DFT results

We ran r2SCAN+rVV10 on CsRb3Np2S6 (space group C2/m) and found that its b-axis hole mass m_h,b is 1.6 m₀, its hole effective mass at 29° from the normal to the ab plane is 2.3 m₀ and its hole effective mass along a direction 6° from [10−1] is 3.9 m₀.
When AgNiPuO6 (space group P-31c) is calculated with r2SCAN+U, the Ag 4d orbital occupancy per atom is 9.2, the mean energy of the filled silver 4d states measured from the Fermi level is -3.65 eV, the Ni 3d orbital occupancy per atom is 8.1, the mean energy of the filled nickel 3d states measured from the Fermi level is -3.27 eV, the Pu 6d orbital occupancy per atom is 1.6 and the mean energy of the filled plutonium 6d states measured from the Fermi level is -4.43 eV.
We ran r2SCAN+rVV10 on KAgYBr5 (space group C2/c) and found that its E_hull is 53 meV per atom, its cohesion energy is 3.62 eV atom⁻¹ and its ρ_calc is 3.99 g/cm^3.
We ran r2SCAN+rVV10 on Ce2AsI2 (space group P-3m1) and found that its local magnetic moment on Ce is 1.06 μB and its local magnetic moment on As is -0.03 μB.
When BaCaCo2Fe2O7 (space group P1) is calculated with r2SCAN+U shifted to the HSE06 gap, the n(0) is 2.00, the electronic dielectric constant is 4.00, the index of refraction n for 589 nm light is 2.08, the long-wavelength refractive-index anisotropy is 0.028, the refractive-index anisotropy at 589 nm is 0.040 and the photon energy hν at the 1 per micron onset of direct absorption is 2.97 eV.
We ran r²SCAN on Ca5Pd4Ag (space group P4/mmm) and found that its R at λ = 450 nm is 55 %, its R at λ = 550 nm is 65 %, its R at λ = 633 nm is 76 % and its R at λ = 650 nm is 77 %.
We ran r2SCAN+rVV10 on C17H17NO2S (space group P21) and found that its electron effective mass is 3.30 m₀.
We ran r²SCAN on La2Au3Si (space group Fmmm) and found that its Si 3p orbital occupancy per atom is 3.2 and its mean energy of the filled silicon 3p states measured from the Fermi level is -2.53 eV.
We ran r²SCAN on CaEu2ReO6 (space group P21/c) and found that its Drude plasma frequency is 0.68 eV, its root-mean-square Fermi velocity is 0.68 ×10⁵ m/s, its ρ_0 × λ is 79.4 ×10⁻¹⁶ Ω m², its plasma frequency along the direction where it is lowest is 0.43 eV, its maximum plasma frequency is 0.88 eV and its resistivity scaling figure of merit ρλ for the best axis is 49.5 ×10⁻¹⁶ Ω m².
We ran r²SCAN on MgZnS2 (space group P-4m2) and found that its pressure coefficient of the band gap dE_g/dP is 65.0 meV/GPa, its calculated ∂E_g/∂(ln V) is -4.44 eV, its calculated direct band gap deformation potential ∂E_g,dir/∂ln V is -4.44 eV and its K is 68.4 GPa.
When MgAg4Al (space group Amm2) is calculated with r²SCAN, the formation energy per atom is -0.1 eV atom⁻¹.
We ran r2SCAN+U+rVV10 on Tl2NiCl8 (space group C2/m) and found that its atomic volume is 26 Å3/atom.